When TlGeI3 (R3m) is calculated with WC, the theoretical lowest direct bandgap is 0.950 eV.

We ran HSE06@PBE on Mo2SSe3 (P-3m1) (-1.6% equibiaxial strain in (0001)) and found that its theoretical lowest direct bandgap is 2.128 eV.